Task: estimate the WC result for K3YCl6 (R-3) (remark: doubtful).
Answer: electron effective mass 3.42 m₀